Sr2Ag7In (space group #115) | DFT-r2SCAN | silver 4d occupation number per atom 9.9 | centroid of the occupied Ag 4d PDOS (E_F = 0) -4.86 eV | indium 5s occupation number per atom 1.6 | centroid of the occupied In 5s PDOS (E_F = 0) -5.33 eV | indium 5p occupation number per atom 2.6 | centroid of the occupied In 5p PDOS (E_F = 0) -2.44 eV
AgScSeS (space group R3m) | DFT-r2SCAN | pressure coefficient of the band gap dE_g/dP -40.7 meV/GPa | calculated bandgap volume deformation potential α_V 2.77 eV | calculated volume deformation potential of the minimum direct band gap 0.52 eV | bulk modulus under hydrostatic loading 68.1 GPa
Sr2Pd2GaAl (space group #72) | DFT-r2SCAN | R(450 nm) 54 % | R(550 nm) 67 % | R(633 nm) 68 % | R(650 nm) 68 %
CoAlTeO6 (space group #15) | r2SCAN+U shifted to the HSE06 gap | calculated absorption onset relative to the band gap 0.08 eV | direct absorption onset at α = 10 μm⁻¹ 2.49 eV | α at 589 nm (direct transitions only) 0.00 per μm | ideal solar cell efficiency for a 0.5 μm thick absorber with direct absorption only 14.6 %